{"formula": "monoclinic ZrO₂(001) hydroxylated to 7.5 bridged OH groups/nm²", "case": "N atom (in C6H16HfN2; bonded to 2 C and Hf) of the adsorbed product of the step O-H* + O-Hf(NEtMe)3* → (O)2Hf(NEtMe)2* + HNEtMe (earlier: Hf(NEtMe)4 binds at O-H and loses NEtMe as HNEtMe), coverage 0.93 per nm²", "xc": "HSE06 ΔSCF on r2SCAN+rVV10 geometries", "remark": "its lab check passed, but had no case like this; the product may have lower forms", "N 1s binding energy (referenced to the vacuum level of the adsorbate-free surface, calibrated to one measured line) [eV]": 402.65}
{"formula": "Ru(0001), with a quarter layer of O in hcp hollows (2×2)", "case": "N atom (bonded to C and Mo, and to 2 Ru of the surface) of intact adsorbed Mo(NtBu)2(NMe2)2, coverage 0.57 per nm²", "xc": "PBEsol ΔSCF on r2SCAN+rVV10 geometries", "remark": "its lab check passed, but had no case like this", "N 1s core-level binding energy (CLBE, Fermi-level reference, aligned to one measured peak) [eV]": 397.74}
{"formula": "uncovered (100) face of copper", "case": "N atom (bonded to 2 C and Hf, and to Cu of the surface; one of 3 alike) of intact adsorbed HfCp(NMe2)3, coverage 0.99 per nm²", "xc": "PBEsol ΔSCF on r2SCAN+rVV10 geometries", "remark": "its lab check passed, but had no case like this", "N 1s core-level binding energy (CLBE, Fermi-level reference, aligned to one measured peak) [eV]": 398.88}
{"formula": "bare GaAs(110)", "case": "N atom (bonded to 2 H and N, and to Ga of the surface) of intact adsorbed N2H4, coverage 0.74 per nm²", "xc": "PBEsol ΔSCF on r2SCAN+rVV10 geometries", "remark": "its lab check passed, but had no case like this", "N 1s binding energy (referenced to the vacuum level of the adsorbate-free surface, calibrated to one measured line) [eV]": 405.73}
{"formula": "pristine InP (110) facet", "case": "N atom (in C6H18N3Sn; bonded to 2 C and Sn) of reacted Sn(NMe2)4 (split into C6H18N3Sn (on In) and C2H6N (on P)), coverage 0.68 per nm²", "xc": "PBEsol ΔSCF on r2SCAN+rVV10 geometries", "remark": "its lab check passed, but had no case like this; other products may be lower", "N 1s binding energy (referenced to the vacuum level of the adsorbate-free surface, calibrated to one measured line) [eV]": 402.42}
{"formula": "chlorinated α-phase Al₂O₃(0001) bearing 5.1 terminal chlorine (Cl) and 5.1 bridging OH groups per nm²", "case": "N atom (in C6H18N3Zr; bonded to 2 C and Zr; one of 2 alike) of the adsorbed product of the step O-H* + Zr(NMe2)4 → O-Zr(NMe2)3* + HNMe2, coverage 0.73 per nm²", "xc": "r2SCAN ΔSCF on r2SCAN+rVV10 geometries", "remark": "its lab check passed, but had no case like this; the product may have lower forms", "N 1s binding energy (referenced to the vacuum level of the adsorbate-free surface, calibrated to one measured line) [eV]": 404.91}
{"formula": "amorphous InGaZnO₄ with 6.9 OH groups/nm²", "case": "N atom (in C12H33N4Zr; bonded to 2 C and Zr; one of 2 alike) of reacted Zr(NEtMe)4 (turned into C12H33N4Zr (with H from the slab, on Ga and O)), coverage 0.43 per nm²", "xc": "HSE06 ΔSCF on r2SCAN+rVV10 geometries", "remark": "its lab check passed, but had no case like this; one small patch, and a learned potential made the glass; the surface is metastable, as it has a lower form; other products may be lower", "N 1s binding energy (referenced to the vacuum level of the adsorbate-free surface, calibrated to one measured line) [eV]": 401.89}
{"formula": "AlN(10-10), with one NH2 on each top Al and one H on each top N", "case": "surface N atom (bonded to H and Al, and to W of the adsorbate; 0.2 Å above the adsorbate-free surface's top heavy atom) beside intact adsorbed WF6, coverage 1.08 per nm²", "xc": "HSE06 ΔSCF on r2SCAN+rVV10 geometries", "remark": "its lab check passed, but had no case like this; at best metastable, as a reacted form is lower; a bond of the surface opens", "N 1s binding energy (referenced to the vacuum level of the adsorbate-free surface, calibrated to one measured line) [eV]": 401.47, "XPS chemical shift of N 1s from the substrate component [eV]": 0.53}